DFT results

Sn6Re6Lu (P6/mmm, #191) (under biaxial strain of +2.4% in the (0001) plane) was studied in PET-OMAD-S (machine-learned potential), where its E_strained − E_unstrained equals 23.49 meV atom⁻¹ and its average in-plane stress (σ_xx + σ_yy)/2 (tensile > 0) equals 8.103 GPa.
CsCl-type LaZn (Pm-3m) (-3% biaxial strain in the (111) plane) was studied in PET-OMAD-S (machine-learned potential), where its E_strained − E_unstrained equals 14.69 meV atom⁻¹ and its average in-plane stress (σ_xx + σ_yy)/2 (tensile > 0) equals -3.261 GPa.
AlGaInLuO6 (Cm, #8) (uniaxial [010] strain of +1.2%) was studied in DFT (PBE), where its E_strained − E_unstrained equals 0.821 meV atom⁻¹ and its uniaxial stress σ (positive in tension) equals 2.083 GPa.
Within r2SCAN meta-GGA, ordered Sc0.5In0.5N (R-3m, #166) (under biaxial strain of +1% in the (0001) plane) is found to have an E_strained − E_unstrained of 3.378 meV atom⁻¹ and an average in-plane stress (σ_xx + σ_yy)/2 (tensile > 0) of 4.431 GPa.
Within DFT-LDA, AlBNP (P-6m2, #187) (uniaxial [11-20] strain of -1.5%) is found to have an E_strained − E_unstrained of 3.924 meV atom⁻¹ and a uniaxial stress σ (positive in tension) of -5.946 GPa.
Within SevenNet-0 (machine-learned potential), Zn2HgBeTe4 (C2, #5) (under biaxial strain of +0.8% in the (001) plane) is found to have an E_strained − E_unstrained of 0.788 meV atom⁻¹ and an average in-plane stress (σ_xx + σ_yy)/2 (tensile > 0) of 0.542 GPa.
Within DFT-LDA, Sr2AlNbO6 (P4/mmm) (+1.6% biaxial strain in the (001) plane, other dimensions held) is found to have an E_strained − E_unstrained of 8.421 meV atom⁻¹ and an average in-plane stress (σ_xx + σ_yy)/2 (tensile > 0) of 7.167 GPa.
Within CHGNet 0.3.0 (machine-learned potential), a free-standing 2D crystal of PtZrSe3Te (in-plane strain: +2%, biaxial) is found to have an E_strained − E_unstrained of 2.427 meV atom⁻¹ and a mean in-plane stress (σ_xx + σ_yy)/2 (negative in compression) of 0.442 N/m.
Within SevenNet-l3i5 (machine-learned potential), manganese disulfide (Pnnm, #58) ((001)-plane biaxial strain: +4.5%, cell clamped out of plane) is found to have an E_strained − E_unstrained of 43.62 meV atom⁻¹ and an average in-plane stress (σ_xx + σ_yy)/2 (tensile > 0) of 9.011 GPa.
SnSiO4 (Cmmm) (+1.5% biaxial strain in the (001) plane, other dimensions held) was studied in PBEsol+D3(BJ), where its E_strained − E_unstrained equals 7.037 meV atom⁻¹ and its average in-plane stress (σ_xx + σ_yy)/2 (tensile > 0) equals 7.180 GPa.
Within PBE+D3(BJ), ordered Sn0.25Ge0.625Si0.125 (Pm, #6) (uniaxial [100] strain of +3%) is found to have an E_strained − E_unstrained of 6.081 meV atom⁻¹ and a uniaxial stress σ (positive in tension) of 2.611 GPa.
Within EAM (force field), FePdNi6 (P4/mmm) (+3% biaxial strain in the (001) plane) is found to have an E_strained − E_unstrained of 7.762 meV atom⁻¹ and an average in-plane stress (σ_xx + σ_yy)/2 (tensile > 0) of 3.065 GPa.
Within CHGNet 0.3.0 (machine-learned potential), calcite-type ScBO3 (R-3c) (+2% biaxial strain in the (11-20) plane) is found to have an E_strained − E_unstrained of 6.010 meV atom⁻¹ and an average in-plane stress (σ_xx + σ_yy)/2 (tensile > 0) of 4.646 GPa.
rock-salt SnP (Fm-3m) (-3% uniaxial strain along [001]) was studied in DFT (PBEsol) (remark: doubtful), where its E_strained − E_unstrained equals 10.99 meV atom⁻¹.
Within MACE-MPA-0+D3(BJ) (machine-learned potential), ordered In0.375Ga0.5Al0.125Se (P3m1, #156) (uniaxial [1-100] strain of -1%) is found to have an E_strained − E_unstrained of 0.565 meV atom⁻¹ and a uniaxial stress σ (positive in tension) of -0.680 GPa.
A free-standing 2D crystal of SnTi2ZrS8 (in-plane strain: +2%, biaxial) was studied in DFT (PBEsol), where its E_strained − E_unstrained equals 7.264 meV atom⁻¹ and its mean in-plane stress (σ_xx + σ_yy)/2 (negative in compression) equals 1.665 N/m.
GaAuScY (P-43m, #215) ((001)-plane biaxial strain: +1.6%, cell clamped out of plane) was studied in PET-OMAD-S (machine-learned potential), where its E_strained − E_unstrained equals 5.569 meV atom⁻¹ and its average in-plane stress (σ_xx + σ_yy)/2 (tensile > 0) equals 2.636 GPa.
Within rigid-ion Morse (force field), ordered Zr0.25Ti0.75O2 (C222, #21) (uniaxial [001] strain of -1.6%) is found to have an E_strained − E_unstrained of 2.183 meV atom⁻¹ and a uniaxial stress σ (positive in tension) of -3.570 GPa.
Within PET-OMat-S (machine-learned potential), CrNbN2 (P4/mmm, #123) (uniaxial [100] strain of -1.5%) is found to have an E_strained − E_unstrained of 1.761 meV atom⁻¹ and a uniaxial stress σ (positive in tension) of -3.738 GPa.
BaPbHfZrO6 (Pmmm) (-1.5% biaxial strain in the (001) plane) was studied in PET-OMat-S (machine-learned potential), where its E_strained − E_unstrained equals 6.405 meV atom⁻¹ and its average in-plane stress (σ_xx + σ_yy)/2 (tensile > 0) equals -4.746 GPa.
Within PET-MAD-S 1.6 (machine-learned potential), WMoAl10 (P312) (+0.5% uniaxial strain along [1-100]) is found to have an E_strained − E_unstrained of 0.214 meV atom⁻¹ and a uniaxial stress σ (positive in tension) of 0.931 GPa.
In3AlSc2N6 (P1, #1) ((010)-plane biaxial strain: +1.5%, cell clamped out of plane) was studied in DFT (PBE), where its E_strained − E_unstrained equals 5.715 meV atom⁻¹ and its average in-plane stress (σ_xx + σ_yy)/2 (tensile > 0) equals 4.287 GPa.
Ge2Sb2Se2Te3 (Cm, #8) ((100)-plane biaxial strain: +1.5%, cell clamped out of plane) was studied in r2SCAN meta-GGA, where its E_strained − E_unstrained equals 5.976 meV atom⁻¹ and its average in-plane stress (σ_xx + σ_yy)/2 (tensile > 0) equals 1.478 GPa.
LiLaBi2O7 (I-4m2) (+1.8% shear strain between [100] and [001]) was studied in PET-MAD-S 1.6 (machine-learned potential), where its E_strained − E_unstrained equals 0.366 meV atom⁻¹ and its σ_shear equals 0.467 GPa.
ZB gallium(III) arsenide (under biaxial strain of -2% in the (001) plane) was studied in rev-vdW-DF2, where its E_strained − E_unstrained equals 6.631 meV atom⁻¹ and its average in-plane stress (σ_xx + σ_yy)/2 (tensile > 0) equals -2.323 GPa.
Within DFT (PBE), MoGeSi (I4mm, #107) (under biaxial strain of +3% in the (001) plane) is found to have an E_strained − E_unstrained of 30.91 meV atom⁻¹ and an average in-plane stress (σ_xx + σ_yy)/2 (tensile > 0) of 10.96 GPa.
Within CHGNet 0.3.0 (machine-learned potential), WV (Cmmm, #65) (under biaxial strain of -3% in the (001) plane) is found to have an E_strained − E_unstrained of 26.16 meV atom⁻¹ and an average in-plane stress (σ_xx + σ_yy)/2 (tensile > 0) of -9.127 GPa.
ordered InP0.5As0.5 (F-43m, #216) (under biaxial strain of -2.4% in the (001) plane) was studied in GFN1-xTB (tight binding), where its E_strained − E_unstrained equals 6.032 meV atom⁻¹ and its average in-plane stress (σ_xx + σ_yy)/2 (tensile > 0) equals -1.509 GPa.
Within bond-order (force field), ordered Cd0.5Zn0.5Te (R3m, #160) (+2% strain along [11-20], no Poisson relaxation) is found to have an E_strained − E_unstrained of 2.819 meV atom⁻¹ and a uniaxial stress σ (positive in tension) of 1.449 GPa.
ordered Sn0.5Ge0.5 (R-3m, #166) (under biaxial strain of +3% in the (0001) plane) was studied in MACE-MPA-0 (machine-learned potential), where its E_strained − E_unstrained equals 11.52 meV atom⁻¹ and its average in-plane stress (σ_xx + σ_yy)/2 (tensile > 0) equals 1.935 GPa.
Within MACE-MPA-0 (machine-learned potential), IrRuO4 (P21/c, #14) (under biaxial strain of -1.5% in the (001) plane) is found to have an E_strained − E_unstrained of 6.467 meV atom⁻¹ and an average in-plane stress (σ_xx + σ_yy)/2 (tensile > 0) of -6.927 GPa.
GaZn5 (P-6m2, #187) (uniaxial [1-100] strain of -1.5%) was studied in DFT (PBEsol) (remark: doubtful), where its E_strained − E_unstrained equals 0.671 meV atom⁻¹.